Computed values

| crystal | symmetry | system | theory | remark | result |
|---|---|---|---|---|---|
| (001)-oriented Nb2W surface | I4/mmm, #139 | film thickness 19.4 Å | HSE06 | - | N(E) within ~0.2 eV of E_F 0.754 states/eV per atom |
| K2NaCdF6 | I4/m | (100) surface, 6.0 Å film | r2SCAN+SOC | doubtful: the average over energy may be far from the value at the Fermi level itself, and can even change the other way | N(E) within ~0.2 eV of E_F 1.102 states/eV per atom |
| HfMoSn3Se10 | Cm, #8 | two-dimensional (2D) nanosheet, thickness of 2 layers | rVV10 | - | N(E) within ~0.2 eV of E_F 0.326 states/eV per atom |
| (100)-oriented ScNb2Si2 surface | P4/mbm, #127 | film thickness 10.3 Å | r2SCAN | - | N(E) within ~0.2 eV of E_F 0.761 states/eV per atom |
| (11-20)-oriented IrRhZn4Si2 surface | P-6m2, #187 | film thickness 8.1 Å | r2SCAN+SOC | - | N(E) within ~0.2 eV of E_F 0.265 states/eV per atom |
| Ta4Mo3 | C2/m, #12 | - | WC | - | N(E) within ~0.2 eV of E_F 0.706 states/eV per atom |
| Sr2TaO4 | I4/mmm, #139 | - | N12 | - | N(E) within ~0.2 eV of E_F 0.385 states/eV per atom |
| Au2AgZn4 | R-3m | - | r2SCAN+SOC | - | N(E) within ~0.2 eV of E_F 0.268 states/eV per atom |
| BaIn3Bi | - | (100) thin film, roughly 7 angstroms thick | PBEsol+D3(BJ) | doubtful | N(E) within ~0.2 eV of E_F 0.506 states/eV per atom |
| (010)-oriented In4GaTe3Se2 surface | R3m, #160 | film thickness 6.3 Å | LDA | - | N(E) within ~0.2 eV of E_F 0.218 states/eV per atom |
| (10-10)-oriented NbCoP surface | P-62m, #189 | film thickness 10.4 Å | r2SCAN | - | N(E) within ~0.2 eV of E_F 0.996 states/eV per atom |
| (100)-oriented ZrNi5B2 surface | Immm, #71 | film thickness 8.4 Å | LDA | - | N(E) within ~0.2 eV of E_F 0.523 states/eV per atom |
| (110)-oriented Nb5Mo4Ru surface | P4/mmm, #123 | film thickness 9.0 Å | r2SCAN+SOC | - | N(E) within ~0.2 eV of E_F 0.788 states/eV per atom |
| TaV5W4 | P4/mmm | (110) surface, 8.7 Å film | HSE06 | - | N(E) within ~0.2 eV of E_F 0.662 states/eV per atom |
| CuAl8 | - | (100) thin film, slab thickness ca. 8 Å, Miller indices {110} in the underlying cubic lattice, Co substitution at the outermost Al positions | r2SCAN | - | N(E) within ~0.2 eV of E_F 0.775 states/eV per atom; DOS spin polarization near E_F -41.16 %; maximum atom-resolved spin moment 1.464 Bohr magnetons |
| (11-20)-oriented MoCo3Si5 surface | P3m1, #156 | film thickness 5.7 Å | LDA | - | N(E) within ~0.2 eV of E_F 0.597 states/eV per atom |
| Fe5PtPd3Ni | P4mm | - | r2SCAN | - | N(E) within ~0.2 eV of E_F 0.647 states/eV per atom; DOS spin polarization near E_F -59.24 %; maximum atom-resolved spin moment 3.256 Bohr magnetons |
| (100)-oriented ZrWCoSi2 surface | I-4m2, #119 | film thickness 7.5 Å | BEEF-vdW | - | N(E) within ~0.2 eV of E_F 0.763 states/eV per atom; DOS spin polarization near E_F -2.04 %; maximum atom-resolved spin moment 0.281 Bohr magnetons |
| (110)-oriented MgHf3N surface | Cmcm, #63 | film thickness 12.5 Å | PBEsol | - | N(E) within ~0.2 eV of E_F 0.844 states/eV per atom |
| (010)-oriented Ca4PdIn surface | C2/c, #15 | film thickness 13.8 Å | HSE06 | - | N(E) within ~0.2 eV of E_F 0.522 states/eV per atom |
| La2Sc2Bi2P | I4/mmm, #139 | - | optPBE-vdW | - | N(E) within ~0.2 eV of E_F 0.992 states/eV per atom |
| AuIn | P63/mmc, #194 | - | HISS+SOC | - | N(E) within ~0.2 eV of E_F 0.362 states/eV per atom; Fermi-surface average of v_F 11.91 10⁵ m/s |
| Ti3NSe | Cmcm, #63 | - | mBEEF | - | N(E) within ~0.2 eV of E_F 0.622 states/eV per atom |
| (110)-oriented Pt3Ag7 surface | Pmm2, #25 | film thickness 4.6 Å | r2SCAN | doubtful | N(E) within ~0.2 eV of E_F 0.659 states/eV per atom |
| (001)-oriented CoPd2 surface | C2/m, #12 | film thickness 5.9 Å | HSE03 | - | N(E) within ~0.2 eV of E_F 0.280 states/eV per atom; DOS spin polarization near E_F -24.55 %; maximum atom-resolved spin moment 2.444 Bohr magnetons |
| (10-10)-oriented Nb2RuAl3 surface | P63/mmc, #194 | film thickness 13.4 Å | r2SCAN | - | N(E) within ~0.2 eV of E_F 0.629 states/eV per atom |
| VRh | - | (001) film, about 13 Å thick (on the ordered crystal's own axes) | v2-sregTM | - | N(E) within ~0.2 eV of E_F 0.973 states/eV per atom |
| (101)-oriented SrNi4In2 surface | I4/mcm, #140 | film thickness 8.3 Å | vdW-DF-cx | - | N(E) within ~0.2 eV of E_F 0.864 states/eV per atom |
| VPd | - | (001) thin film, approx. thickness 12 Å, Co instead of the outermost Pd | r2SCAN | - | N(E) within ~0.2 eV of E_F 1.200 states/eV per atom |
| (100)-oriented La2Ir2Ni surface | Immm, #71 | film thickness 8.5 Å | MS0 | - | N(E) within ~0.2 eV of E_F 0.861 states/eV per atom |
| (001)-oriented YIrGa surface | Pnma, #62 | film thickness 7.7 Å | r2SCAN | - | N(E) within ~0.2 eV of E_F 0.825 states/eV per atom |
| Sr5CaZn4 | P4/mmm | (101) surface, 11.3 Å film | BEEF-vdW | - | N(E) within ~0.2 eV of E_F 0.920 states/eV per atom |